r2SCAN+rVV10 run on CrN₂Ti (R3̄m), (112̄6) surface plane finished: vacuum work function = 4.03 eV
r²SCAN run on Ta2Al3 (C2/m), (40-1) surface finished: vacuum work function = 4.29 eV